According to r²SCAN+rVV10, P-6m2 NbN(10-10) on Pnnm CaBr2(010) (remark: this method failed a lab check: work of separation) has a work of separation of 0.15 J/m².